Simulation summary

Formula & System & Method & Remark & Harmonic frequency ω of the band's lowest-frequency mode [cm-1] & Upper end of the band's harmonic frequency range [cm-1] \\
\hline
otherwise H-terminated Si(110) & band of the rock of SiH3 bonded to Ge (4 modes per cell) at the reacting site after the step Si2H6(g) → SiH3* + SiH3* (at two bonded surface atoms (bare Ge and bare Ge)), supercell cross-section 1.3 nm² & r2SCAN+rVV10 & the product may have lower forms & 501 & 528 \\